Nd2Os2SnC (Immm) by r2SCAN meta-GGA -> mass density 10.23 g/cm³, density of states at the Fermi energy 0.228 per eV per atom
OsHfP (P$\bar{6}$2m) by r2SCAN meta-GGA -> cell volume per atom 15 A^3/atom
rhombohedral CoLaO$_3$ by r2SCAN+U -> mass density 7.32 g/cm³, formation energy ΔE$_{cp}$ relative to the most competing phases -28 meV per atom; vs experiment: density = 7.28 g/cm³ (298 K, theoretical density from lattice constants)
Sr impurity in 1000-nm-thick Ga$_{21}$In$_{15}$N$_{36}$ with a doping density of 1 × 10¹⁸ cm⁻³ by VASP (HSE06 on PBE+U geometries) -> defect level above the VBM 0.7757 eV, log₁₀ of the Shockley-Read-Hall (SRH) carrier lifetime -9.24 s, open-circuit potential 1.38 V, log10 of the dark current density -18.2 A/cm²
BaSeS (P$\bar{1}$) by HSE06 hybrid DFT -> calculated E$_{gap}$ 1.6 eV
ThNCl (P4/nmm) by r2SCAN meta-GGA -> net magnetization 0.0 Bohr magnetons per atom
PdZrGe (Pnma) by r2SCAN+rVV10 -> enthalpy of formation -1.0 eV/atom
(0001)-oriented Zr$_2$InCsO$_6$ surface (P$\bar{3}$1m), another cut by r2SCAN+rVV10 (remark: may be polar) -> specific surface energy 0.8 J m-2